Calculations on Sc₂BiAlO₆ in P6̄m2, hexagonal with TPSS (remark: doubtful: it includes the strain energy of another functional's geometry) yield an E_form of -2.59 eV/atom.

Calculations on GaAlN₂ in R3m, rhombohedral (under biaxial strain of +3% in the (0001) plane) with PET-MAD-S 1.6 (machine-learned potential) (remark: without LO-TO splitting) yield a highest optical phonon frequency at Γ of 709 1/cm.